cubic Ba1 In2 Mg1 (space group Fm3̄m)
functional: r²SCAN+D3(BJ)
cell volume per atom: 29.4 Å3/atom